With LDA, we obtain for a neutral Mo-on-Al antisite defect (Mo_Al) (site 5 of 5) in Mo2NiAl9 (space group P1, #1) (supercell size: 36 atoms, reference: pure elements) (remark: doubtful: it includes the strain energy of another functional's geometry) a defect formation energy of 0.6 eV.

With SevenNet-0 (machine-learned potential), we obtain for a neutral As vacancy (next to 4 Al) in InAl3As4 (space group I212121) (32-atom cell, from the pure elements) a defect formation energy of 3.4 eV.